Simulation summary

RPBE gives Ti on Si's site in WSi2 (I4/mmm) (remark: not checked against measurements) an E_f − E_f,min for Ti sites, W-rich limit bounded by zero native defect formation energy of 0.00 eV, an E_f − E_f,min for Ti sites, Si-rich limit bounded by zero native defect formation energy of 5.05 eV and a formation energy above that of the most favorable Ti site, for chemical potentials at the middle of their allowed range of 1.40 eV.